KFeF5 (C2/c)
functional: r2SCAN+U
formation enthalpy: -2.51 eV atom⁻¹